* Ga vacancy near the interface of SiO2 on the polar faces of GaN, interface 2: N-polar GaN(000-1) against SiO2, site 1.2 Å into GaN with 4 N neighbours: TASK (remark: one site in one model; a metastable level in HSE06; the defect moves or rebonds away from this site; includes a wider rearrangement of the stack; not converged with the cell's size; the same calculation in HSE06 missed its lab check) Et − Ev (0/-1), GaN 2.14 eV, Et − Ev (0/-2), GaN 1.73 eV